DFT results

At the optB88-vdW on rev-vdW-DF2 geometries level, an ordered monolayer of the amine C18H39N (R-NH2 → RNH2*, R = octadecyl) on unfunctionalized RuO2(110) (3.4 molecules per nm², 2 per cell) (remark: not checked against measurements; r2SCAN+rVV10's magnetism here may be an artefact; without spin, though the layer may be magnetic) shows a reaction energy per molecule (from the uncoated surface and the gas, negative if favourable) of -4.04 eV.
At the r²SCAN+rVV10 level, the Pt(111)/wz-Al0.67Sc0.33N(0001)/Pt(111) heterostructure under short-circuit conditions (8 cation planes thick, ordered alloy with zigzag chains of the rarer cation, fcc Pt strained to fit the film, abrupt single-domain model, polarized from bottom to top, with one added N atom in the bottom electrode, one per 55 Å², neutral cell, planes counted from the interface that the polarization points away from) (remark: not checked against measurements) shows a density of states at the Fermi level in cation plane 7 of 0.010 per eV per cation and a density of states at the Fermi level in cation plane 8 of 0.018 per eV per cation.
At the r²SCAN+rVV10 level, a surface Ta atom (bonded to H and 5 N; 0.6 Å below the adsorbate-free surface's top heavy atom) beside intact adsorbed SiH(NMe2)3 on bare cubic TaN(100), distorted (coverage 0.65 per nm²) (remark: the thin slab distorts; the surface is metastable, as it has a lower form) shows a bond length Ta-H of 2.05 Å, a shortest bond length Ta-N of 2.19 Å and a longest bond length Ta-N of 2.35 Å.
According to RPBE//rev-vdW-DF2, CO adsorbed on Al/Ru-terminated RuAl(110) (remark: the same calculation in rev-vdW-DF2 missed its lab check) has an adsorption energy (negative if bound) of -1.90 eV and a formation energy (against CH4(g), H2O(g) and H2(g)) of 0.82 eV.
According to r²SCAN on HSE06 geometries, a Fe dopant on a La site in hexagonal lanthana (space group P-3m1, No. 164) (charge +2, spin 7/2, about Cs symmetry, nucleus: O with 1 Fe at 1.91 Å and 3 La at 2.48 to 2.62 Å, 1.91 Å from the atom with the most spin, mean of 2 alike) has a quadrupole coupling eQVzz/h of ¹⁷O of -1.76 MHz and a net spin on the atom (in its Voronoi cell) of 0.218 electrons.
According to r²SCAN ΔSCF, an In atom (with a share of the trapped electrons; neighbours O at 2.11, 2.14, 2.17 and 2.19 Å; nearest metal In at 2.92 Å; 4.39 Å from the defect) at interstitial H (charge -1; as a hydroxyl; nearest metals Zn at 2.5 Å, Zn at 2.6 Å, Zn at 2.6 Å, In at 2.7 Å and In at 2.8 Å) in In-Zn-O in the amorphous phase (In:Zn at. ratio 2:1) (remark: not checked against measurements; a learned potential made the glass; it may ionize in a larger cell; metals trap two of the electrons, and in HSE06 such forms are almost never as stable as charge +1; without the cell's charged background, about 0.2 eV higher per unit of positive charge) has a core-level In 3d binding-energy shift (relative to its element's mean in the defect-free film) of -0.18 eV.
At the HSE06 level, a Zn atom (bonded to 3 O at 2.00 to 2.07 Å and 1 S at 2.56 Å; bonded to the added S; 2.7 Å into the amorphous InGaZnO4 from the interface) at an O vacancy with added S (charge 0; 1.5 Å into the amorphous InGaZnO4 from the interface) in a stack of non-crystalline SiO2 layer over a non-crystalline InGaZnO4 underlayer (remark: one small model of the interface) shows an intrinsic-atomic-orbital (IAO) charge of Zn (ground state) of 1.48 e.
According to r2SCAN, a Zn atom (bonded to 5 O; 3.15 Å from the defect) at an O vacancy (charge 0; the missing O was bonded to 2 In and 1 Zn; nearest metals In at 1.2 Å, In at 2.1 Å, Zn at 2.2 Å, Zn at 3.1 Å and In at 3.4 Å) in amorphous In-Zn oxide (In:Zn = 5:1) (remark: not checked against measurements; a learned potential made the glass; with the core hole its sign may differ) has an initial-state Zn 1s binding-energy shift (relative to its element's mean in the defect-free film) of -0.18 eV and an initial-state Zn 1s binding-energy shift (relative to the same atom without the defect) of 0.01 eV.
At the RPBE ΔSCF on r²SCAN+rVV10 geometries level, a Sn atom (in C6H18N3Sn; bonded to 3 N) of the adsorbed product of the step Sn(NMe2)4 → Sn(NMe2)3* + NMe2* on clean (100)-oriented TiN surface (coverage 0.86 per nm²) (remark: not checked against measurements; the product may have lower forms) shows a core-level Sn 3d5/2 binding-energy shift (relative to Sn bonded to 4 N in gaseous Sn(NMe2)4, after adding the adsorbate-free surface's work function) of -2.04 eV.
At the r2SCAN level, O at an interstitial site in amorphous InGaZnO4 formed by cooling at 270 K/ps (at a site where it rests at charge 0 as a peroxide ion, with O bonded to Zn at 2.00 Å, In at 2.09 Å, and O bonded to In at 2.12 Å, Zn at 2.27 Å, Zn at 2.32 Å) (remark: a learned potential made the glass; not checked against measurements, and a related check on crystals missed; the RPA puts such levels lower in energy; one site in one model; includes a lasting rearrangement of the glass; the holes would rather be in the valence band) shows a transition level below conduction band (0/-2) of 1.13 eV.
At the PBEsol level, Zn_5 on H-terminated Si(100)-(2×1), one H per dimer atom (lowest form found, unreacted with the surface) (remark: the same calculation in r2SCAN+rVV10 missed its lab check) shows a binding energy per atom against isolated adatoms (positive if bound) of 0.24 eV, an energy to detach one atom as an isolated adatom of 0.33 eV, an energy per atom relative to the bulk metal of 0.98 eV, a binding energy per atom against free atoms (positive if bound) of 0.61 eV and an energy to split into adsorbed clusters of 3 and 2 atoms of 0.37 eV.
At the r2SCAN level, polar o-HfO2 co-doped on the cation sublattice with Ca (3.12%) and Ta (6.25%) (stress-free, one quasi-random Hf29Ta2CaO64 cell, single domain, axis 1 the long one and 3 along the polarization as counted from fluorite) (remark: not checked against measurements) shows a piezoelectric constant d33 of -1.5 pm/V, a piezoelectric constant d31 of -4.1 pm/V, a piezoelectric constant d32 of -1.7 pm/V, a piezoelectric constant d15 of -3.1 pm/V, a piezoelectric constant d24 of 7.0 pm/V and a piezoelectric constant d33,f of a clamped film (along c) of -3.14 pm/V.
According to r2SCAN, an O atom (neighbours Ga at 1.88 Å (which has 4 O), Ga at 2.04 Å (4 O), Ga at 2.04 Å (4 O), In at 2.19 Å (6 O); 2.34 Å from the defect) at interstitial H (charge -1; as H on metal; nearest metals Ga at 1.6 Å, Ga at 1.9 Å, Ga at 2.6 Å, Ga at 2.9 Å and Ga at 3.0 Å) in amorphous In-Ga oxide (In:Ga = 1:5) (remark: not checked against measurements; a learned potential made the glass; usually not the lowest form at this charge; without the cell's charged background, about 0.2 eV higher per unit of positive charge; with the core hole its sign may differ) has an initial-state O 1s binding-energy shift (relative to its element's mean in the defect-free film) of 0.38 eV and an initial-state O 1s binding-energy shift (relative to the same atom without the defect) of -0.72 eV.
At the r²SCAN-D4/SMD//B3LYP-D4 level, the rupture of the Si–N linkage upon OH⁻ attack on SiF3–NHSiH3 (a molecular model of silicon nitride) in aqueous media (no further explicit waters, etchant at 1 mol/L, associative path) (remark: this method missed its lab check; with so few waters the separated reactants lie too high, so the etchant seems too reactive) shows a Gibbs energy of the reactant complex relative to the separated reactants (25 °C) of -52.4 kJ/mol, a Gibbs energy of the first transition state relative to the separated reactants (Si-O forms and H transfer, 25 °C) of 1.2 kJ/mol, a Gibbs energy of the intermediate relative to the separated reactants (adduct, 25 °C) of -134.0 kJ/mol, a Gibbs energy of the second transition state relative to the separated reactants (Si-N breaks and H transfer, 25 °C) of -29.6 kJ/mol and a Gibbs energy of the product complex relative to the separated reactants (25 °C) of -110.6 kJ/mol.
At the LDA level, wurtzite AlN alloyed with Zn and Hf at 16.7% and 16.7% of the cation sites, respectively ((0001) film at 0% biaxial strain, one quasi-random Al32Zn8Hf8N48 cell, uniform polarization reversal through the layered hexagonal structure) (remark: not checked against measurements) shows a switching barrier of 290.0 meV per formula unit, an energy of the reversed state relative to the start, with the dopants left in place of -8.4 meV per formula unit and a spontaneous polarization (half the charge switched along c) of 121.2 μC/cm².
At the transition-state theory with Eckart tunneling on ωB97M-V//ωB97X-D3(BJ) level, the gas-phase protolysis TaF5 + PH3 → Ta(PH2)F4 + HF (remark: this method missed its lab check on rates) shows a log10 of the rate constant in cm³ molecule⁻¹ s⁻¹ (100 °C, high-pressure limit) of -30.5, a log10 of the rate constant in cm³ molecule⁻¹ s⁻¹ (200 °C, high-pressure limit) of -26.8, a log10 of the rate constant in cm³ molecule⁻¹ s⁻¹ (300 °C, high-pressure limit) of -24.4 and a log10 of the rate constant in cm³ molecule⁻¹ s⁻¹ (400 °C, high-pressure limit) of -22.6.